Computed values

Pt8PdAl2 (#12) by r2SCAN+SOC (remark: doubtful: it includes the strain energy of another functional's geometry) -> E_form -0.48 eV atom⁻¹
Ta3Nb2 (#139), Mo dopant on a Ta site (Mo_Ta) (next to 4 Nb and 4 Ta), site fraction 1/15 by rev-vdW-DF2 -> near-Fermi-level density of states (DOS, window half-width ≈ 0.4 eV) 1.326 states/eV per atom
Rh2Pt(100) (#62), 8.1 Å thick layer by hybrid DFT (HSE06) -> calculated band gap 0.00 eV
Y3NbRu4 (P4/mmm), neutral Y vacancy (14-fold site), 32-atom cell, from the pure elements by BEEF-vdW (remark: doubtful: it includes the strain energy of another functional's geometry) -> formation enthalpy 4.05 eV
VHf4TaC6 (#1), neutral Hf vacancy (Vac_Hf) (site 2 of 4), 36 atoms per supercell by hybrid DFT (HSE06) -> near-Fermi-level density of states (DOS, window half-width ≈ 0.4 eV) 0.166 states/eV per atom
MgYRh (P31m), Hf substituting for Y, 1 in 9 by DFT (r2SCAN) -> near-Fermi-level density of states (DOS, window half-width ≈ 0.4 eV) 0.553 states/eV per atom
Pt5Se6Te4 (P-1), Br substituting for Se (site 2 of 3), 1 in 12 by rVV10 -> cell parameter a 3.960 Å, cell parameter along the b axis 6.661 Å, c 14.58 Å, mean dopant–neighbour distance over the 3 closest atoms 2.735 Å, relative change in volume per atom 0.846 %
Al2Te5 (#87) by r2SCAN+D3(BJ) -> me* 0.45 m0